Computed values

r²SCAN on HSE06 geometries gives Mg on B's site next to O on N's site in h-BN [P63/mmc] (at the measured lattice, charge -1, spin 1/2, about Cs symmetry, nucleus: N with 3 B at 1.43 to 1.45 Å, 4.11 Å from the atom with the most spin, mean of 2 alike) a quadrupolar coupling constant C_Q for nitrogen-14 of 0.19 MHz and an atomic spin population (Voronoi partitioning) of 0.001 electrons.
r²SCAN on HSE06 geometries predicts that the point defect Re_Al in w-aluminium nitride (charge -1, spin 5/2, about C3v symmetry, nucleus: N with 3 Al at 1.85 Å and 1 Re at 2.09 Å, 2.09 Å from the atom with the most spin) has a quadrupolar coupling constant C_Q for nitrogen-14 of 0.93 MHz and an atomic spin population (Voronoi partitioning) of 0.203 electrons.
r²SCAN on HSE06 geometries predicts that the (N_O + N_O) complex in sinoite (disilicon dinitride oxide) (charge -1, spin 1/2, about Cs symmetry, nucleus: N with 3 Si at 1.72 to 1.73 Å, 2.76 Å from the atom with the most spin, mean of 2 alike) (remark: this charge is never the stable one) has a quadrupolar coupling constant C_Q for nitrogen-14 of -1.90 MHz and an atomic spin population (Voronoi partitioning) of 0.033 electrons.
r²SCAN on HSE06 geometries predicts that F on O's site next to N on O's site in MgO [Fm-3m] (charge +1, spin 1/2, about C2 symmetry, nucleus: N with 6 Mg at 2.10 to 2.17 Å, part of the defect and with the most spin) has a quadrupolar coupling constant C_Q for nitrogen-14 of 6.68 MHz and an atomic spin population (Voronoi partitioning) of 0.763 electrons.